Compound  Symmetry  Theory  Result
intermetallic TiRuAl₆  P4/mmm, no. 123  DFT-HSE06  elastic constant C33 211.2 GPa; elastic constant C44 99.96 GPa; Poisson's ratio (Hill average) 0.246; longitudinal speed of sound in a polycrystal 7.460 km/s; transverse speed of sound in a polycrystal 4.328 km/s; elastic Debye temperature 582.1 K
silver lithium rhodium hydride (Ag₂LiRhH₆)  P3̄m1, no. 164  DFT (LDA)  elastic constant C33 61.91 GPa; elastic constant C44 3.49 GPa; highest zone-centre vibration of the computed cell 1806 cm⁻¹; Poisson's ratio (Hill average) 0.428; longitudinal speed of sound in a polycrystal 3.359 km/s; transverse speed of sound in a polycrystal 1.194 km/s
Zn7S5Te2  R3m  DFT-PBEsol  elastic constant C33 127.0 GPa; elastic constant C44 25.34 GPa; Poisson's ratio (Hill average) 0.303; longitudinal speed of sound in a polycrystal 4.725 km/s; transverse speed of sound in a polycrystal 2.514 km/s; elastic Debye temperature 300.5 K
tantalum phosphide (Ta₂P₃)  P6̄m2, no. 187  DFT-PBEsol  elastic constant C33 437.4 GPa; elastic constant C44 103.8 GPa; Poisson's ratio (Hill average) 0.274; longitudinal speed of sound in a polycrystal 5.480 km/s; transverse speed of sound in a polycrystal 3.059 km/s; elastic Debye temperature 399.1 K
intermetallic Ta₂CoAl₃  R3̄m, no. 166  BEEF-vdW  elastic constant C33 342.1 GPa; elastic constant C44 119.0 GPa; Poisson's ratio (Hill average) 0.229; longitudinal speed of sound in a polycrystal 5.916 km/s; transverse speed of sound in a polycrystal 3.506 km/s; elastic Debye temperature 470.9 K
intermetallic MgV₂Rh₃  P4/mmm, no. 123  DFT-HSE06  elastic constant C33 230.0 GPa; elastic constant C44 68.26 GPa; Poisson's ratio (Hill average) 0.344; longitudinal speed of sound in a polycrystal 5.234 km/s; transverse speed of sound in a polycrystal 2.550 km/s; elastic Debye temperature 354.9 K
Rb₄TeHI  I4mm, no. 107  DFT-PBEsol  elastic constant C33 24.40 GPa; elastic constant C44 5.49 GPa; highest zone-centre vibration of the computed cell 652.8 cm⁻¹; Poisson's ratio (Hill average) 0.275; longitudinal speed of sound in a polycrystal 2.431 km/s; transverse speed of sound in a polycrystal 1.354 km/s
zirconium carbide (Zr₃C)  R3̄c, no. 167  DFT-PBEsol  elastic constant C33 230.4 GPa; elastic constant C44 57.10 GPa; Poisson's ratio (Hill average) 0.291; longitudinal speed of sound in a polycrystal 5.759 km/s; transverse speed of sound in a polycrystal 3.124 km/s; elastic Debye temperature 393.1 K
Ca2CuPtN  P4/mmm  DFT-r2SCAN  elastic constant C33 238.8 GPa; elastic constant C44 36.75 GPa; Poisson's ratio (Hill average) 0.264; longitudinal speed of sound in a polycrystal 4.814 km/s; transverse speed of sound in a polycrystal 2.728 km/s; elastic Debye temperature 347.0 K
nickel aluminum silicide (Ni₂AlSi₂)  P3̄m1, no. 164  DFT-PBEsol  elastic constant C33 320.9 GPa; elastic constant C44 49.19 GPa; Poisson's ratio (Hill average) 0.341; longitudinal speed of sound in a polycrystal 6.788 km/s; transverse speed of sound in a polycrystal 3.331 km/s; elastic Debye temperature 479.8 K
magnesium copper phosphide (MgCu₄P₂)  P4₂/mnm, no. 136  DFT-PBEsol  elastic constant C33 179.7 GPa; elastic constant C44 53.31 GPa; Poisson's ratio (Hill average) 0.328; longitudinal speed of sound in a polycrystal 5.569 km/s; transverse speed of sound in a polycrystal 2.815 km/s; elastic Debye temperature 396.4 K
sodium actinium lead selenide (NaAcPb₂Se₄)  I4/mmm, no. 139  DFT-PBEsol  elastic constant C33 98.07 GPa; elastic constant C44 13.00 GPa; highest zone-centre vibration of the computed cell 151.5 cm⁻¹; Poisson's ratio (Hill average) 0.284; longitudinal speed of sound in a polycrystal 3.384 km/s; transverse speed of sound in a polycrystal 1.859 km/s
cesium zinc phosphide (Cs₄ZnP₂)  R3̄m, no. 166  DFT-PBEsol  elastic constant C33 33.89 GPa; elastic constant C44 4.49 GPa; highest zone-centre vibration of the computed cell 409.0 cm⁻¹; Poisson's ratio (Hill average) 0.299; longitudinal speed of sound in a polycrystal 2.487 km/s; transverse speed of sound in a polycrystal 1.332 km/s
HfZrTa2Ge2  I4mm  DFT-PBEsol  elastic constant C33 329.1 GPa; elastic constant C44 80.40 GPa; Poisson's ratio (Hill average) 0.317
ZrRu3Si2  P6/mmm  DFT-r2SCAN  elastic constant C33 375.1 GPa; elastic constant C44 122.3 GPa; Poisson's ratio (Hill average) 0.294; longitudinal speed of sound in a polycrystal 6.698 km/s; transverse speed of sound in a polycrystal 3.620 km/s; elastic Debye temperature 485.3 K
Ba4SrAu2O8  I4/mmm  DFT-PBEsol  elastic constant C33 168.5 GPa; elastic constant C44 30.77 GPa; Poisson's ratio (Hill average) 0.343
nickel palladium zinc arsenide (NiPdZn₂As₂)  P4̄m2, no. 115  HSE12s  elastic constant C33 156.0 GPa; elastic constant C44 27.99 GPa; Poisson's ratio (Hill average) 0.389; longitudinal speed of sound in a polycrystal 4.455 km/s; transverse speed of sound in a polycrystal 1.896 km/s; elastic Debye temperature 252.8 K
strontium magnesium silver silicide (SrMgAg₂Si₂)  P3̄m1, no. 164  DFT-HSE06  elastic constant C33 86.75 GPa; elastic constant C44 27.24 GPa; Poisson's ratio (Hill average) 0.273; longitudinal speed of sound in a polycrystal 4.630 km/s; transverse speed of sound in a polycrystal 2.586 km/s; elastic Debye temperature 311.3 K
PdCu4  I4/m  DFT-HSE06  elastic constant C33 167.3 GPa; elastic constant C44 65.60 GPa; Poisson's ratio (Hill average) 0.357; longitudinal speed of sound in a polycrystal 4.524 km/s; transverse speed of sound in a polycrystal 2.133 km/s; elastic Debye temperature 306.7 K
rhodium scandium aluminum sulfide (RhScAl₂S₆)  R3̄, no. 148  DFT-PBEsol  elastic constant C33 116.9 GPa; elastic constant C44 53.60 GPa; highest zone-centre vibration of the computed cell 391.1 cm⁻¹; energy of mixing from RhAl3S6 and RhSc3S6 in the R-3 structure 26.60 meV/atom; Poisson's ratio (Hill average) 0.253; longitudinal speed of sound in a polycrystal 6.315 km/s
Hf2Nb2CN3  P-3m1  DFT-HSE06  elastic constant C33 647.3 GPa; elastic constant C44 132.2 GPa; Poisson's ratio (Hill average) 0.253; longitudinal speed of sound in a polycrystal 6.939 km/s; transverse speed of sound in a polycrystal 3.993 km/s; elastic Debye temperature 590.0 K
ZnCd₂SeTe₂  I4̄m2, no. 119  PBEsol+D3  elastic constant C33 65.44 GPa; elastic constant C44 23.09 GPa; Poisson's ratio (Hill average) 0.354; longitudinal speed of sound in a polycrystal 3.543 km/s; transverse speed of sound in a polycrystal 1.683 km/s; elastic Debye temperature 183.5 K
BaAlIn3  I4mm  DFT-PBEsol  elastic constant C33 84.81 GPa; elastic constant C44 29.20 GPa; Drude plasma energy (mean over directions) 3.820 eV; Drude plasma energy (in the basal plane) 4.306 eV; resistivity times mean free path, ρλ (mean over directions) 29.99 10⁻¹⁶ Ω m²; resistivity times mean free path, ρλ (in the basal plane) 24.53 10⁻¹⁶ Ω m²
AuCs₃C₄N₄  R3c, no. 161  DFT-PBEsol  elastic constant C33 23.74 GPa; elastic constant C44 3.29 GPa; Poisson's ratio (Hill average) 0.381; longitudinal speed of sound in a polycrystal 1.976 km/s; transverse speed of sound in a polycrystal 0.866 km/s; elastic Debye temperature 99.83 K